Simulation summary

When tetragonal MgZnInAl$_2$ in I4mm, #107 is calculated with PET-OMAD-S (machine-learned potential) (remark: without LO-TO splitting), the highest zone-center phonon is 297 cm⁻¹.
We ran HSE06 on monoclinic Zn$_4$Sn$_3$SiP$_8$ in C2, #5 ((001) in-plane biaxial strain of +2.4%, no out-of-plane cell relaxation) and found that its mean distance to the nearest neighbour is 2.398 Å, its shortest distance from Sn to its first shell of neighbours is 2.511 Å and its longest distance from Sn to its first shell of neighbours is 2.573 Å.
When monoclinic C$_3$H$_6$MoN$_2$O$_6$ in P2$_1$/m, #11 (pressurized to 1.5 GPa) is calculated with evGW0@r²SCAN, the calculated smallest direct gap is 5.986 eV.
We ran DSH on orthorhombic SiSe$_2$ in Ibam, #72 (pressurized to 4 GPa) and found that its onset of strong absorption (10 per μm) is 4.034 eV, its reflectance at 589 nm is 19.25 %, its refractive index at 589 nm is 2.563, its extinction coefficient at 589 nm is 0.000, its refractive index at 193 nm is 3.050 and its extinction coefficient at 193 nm is 1.637.
We ran GFN1-xTB (tight binding) on monoclinic GaAlPAs in Cm, #8 and found that its volume is 22.2 Å³ per atom.
We ran r2SCAN on IrIn2 in Fddd (+3% biaxial strain in the (001) plane) and found that its lattice constant a is 5.520 Å, its lattice constant b is 10.19 Å, its lattice constant c is 17.65 Å, its density is 11.29 g/cm³, its mean distance to the nearest neighbour is 2.762 Å and its shortest distance from In to its first shell of neighbours is 2.711 Å.
When monoclinic Ag$_2$CdGeSe$_3$Te in Cm, #8 is calculated with r2SCAN, the volume is 27.8 Å³ per atom.
We ran PBEsol on Zr4TaC4 in I4/m (remark: without LO-TO splitting) and found that its highest zone-center phonon is 647 cm⁻¹.
We ran PBEsol on hexagonal V$_4$ZnC$_2$As in P$\bar{6}$m2, #187 (uniaxial strain ε = -1.5% along [11$\bar{2}$0]) and found that its volume is 11.5 Å³ per atom.
We ran BEEF-vdW on Sr3Mg3SeTeS4 in C2 and found that its formation energy is -1.66 eV per atom.
When tetragonal SrAu$_4$Bi$_4$ in I4/m, #87 is calculated with r2SCAN, the lowest optical phonon at the zone centre (negative if imaginary) is 32.62 cm⁻¹.
We ran PBEsol on tetragonal Mg$_3$BN$_3$ in P4/mmm, #123 and found that its lowest optical phonon at the zone centre (negative if imaginary) is 145.5 cm⁻¹.
When monoclinic NiSnBiSb in Pm, #6 is calculated with LDA (remark: doubtful: it includes the strain energy of another functional's geometry), the formation energy is 0.35 eV per atom.
We ran r2SCAN on tetragonal CoPt$_2$Ni$_3$Si$_6$ in P4mm, #99 (uniaxial strain ε = -1% along [110]) and found that its reflectance at 589 nm is 51.27 %, its refractive index at 589 nm is 3.453, its extinction coefficient at 589 nm is 2.918, its refractive index at 193 nm is 2.042 and its extinction coefficient at 193 nm is 2.458.
We ran PBEsol on monoclinic La$_3$Cu$_2$Zn$_4$ in C2/m, #12 (+3.6% [100]/[010] shear strain) and found that its density of states within about 0.2 eV of the Fermi level is 0.763 states/eV per atom, its energy relative to the unstrained cell is 2.288 meV/atom and its shear stress is 0.965 GPa.
We ran PBEsol on orthorhombic Nb$_8$Mo$_6$FeNi in Fmmm, #69 (pressurized to 3 GPa) and found that its calculated band gap is 0.00 eV.
We ran HSE06 on monoclinic MgCd$_3$Se$_4$ in P2$_1$/m, #11 (fixed MgCd$_3$S$_4$ cell) and found that its calculated smallest direct gap is 0.936 eV.
When tetragonal YScSi in I4/mmm, #139 is calculated with PBEsol (remark: doubtful: the average over energy may be far from the value at the Fermi level itself, and can even change the other way), the density of states within about 0.2 eV of the Fermi level is 1.306 states/eV per atom.
We ran rVV10 on tetragonal CTe$_2$ in P4$_2$/mnm, #136 and found that its electron effective mass is 0.57 electron masses.
We ran HSEsol on monoclinic C$_2$H$_6$Cl$_2$STe in P2$_1$, #4 (fixed C$_2$H$_6$Cl$_2$SSe cell) and found that its calculated smallest direct gap is 3.424 eV.
We ran PBEsol on trigonal RbNaRuF$_6$ in P312, #149 and found that its lowest optical phonon at the zone centre (negative if imaginary) is 51.20 cm⁻¹.
When rutile MgF$_2$ (biaxially strained by -3% in the (001) plane) is calculated with optB88-vdW (remark: doubtful: the differences between the cells may be largely numerical noise or rounding), the lowest optical phonon at the zone centre (negative if imaginary) is -74.42 cm⁻¹.
We ran HSE06 on rhombohedral Y$_2$MnZrS$_6$ in R3, #146 (biaxially strained by +1.6% in the (10$\bar{1}$0) plane) and found that its magnetic moment is 0.50 μB per atom.
We ran r²SCAN+rVV10 on tetragonal C$_{12}$H$_{36}$Br$_2$P$_4$Tc in I$\bar{4}$2m, #121 (pressurized to 3 GPa) and found that its magnetic moment is 0.02 μB per atom.